Calculations on Mn5Fe2S8 (Cm) (element: Fe) with r2SCAN+U+V yield a mean U by linear response in r2SCAN of 4.71 eV and a mean V to the ligands by linear response in r2SCAN of 0.27 eV.